Calculated properties

Task: estimate the r²SCAN+rVV10 result for Si0.5Y0.32Al0.18O1.75 glass (remark: a learned potential made the glass).
Answer: mean Born charge (Al) 2.77 e, mean Born charge (O) -1.86 e, mean Born charge (Si) 3.19 e and mean Born charge (Y) 3.64 e

Task: estimate the r²SCAN+rVV10 result for amorphous La95Sc5 oxynitride with 19% N (remark: a learned potential made the glass; this method failed its lab check; its conductivities tend to be low).
Answer: Allen-Feldman thermal conductivity (100 K) 0.422 W/(m K), Allen-Feldman thermal conductivity (150 K) 0.541 W/(m K), Allen-Feldman thermal conductivity (200 K) 0.615 W/(m K), Allen-Feldman thermal conductivity (250 K) 0.661 W/(m K), Allen-Feldman thermal conductivity (400 K) 0.726 W/(m K) and Allen-Feldman thermal conductivity (500 K) 0.744 W/(m K)

Task: estimate the r²SCAN+rVV10 result for Hf0.51Sc0.49O1.75 glass (remark: a learned potential made the glass; this method failed its lab check; its conductivities tend to be low).
Answer: Allen-Feldman thermal conductivity at 300 K 0.930 W/(m K) and thermal diffusivity at 300 K 0.359 mm²/s

Task: estimate the r²SCAN+rVV10 result for amorphous Ge44Sb20Te30Se6 (remark: a learned potential made the glass).
Answer: harmonic heat capacity (500 K) 0.248 J/(g K) and harmonic heat capacity (600 K) 0.249 J/(g K)